DFT results

AgLiO₂ (P2₁/m) by r2SCAN+rVV10 -> shear modulus 26 GPa, Young's modulus 69 GPa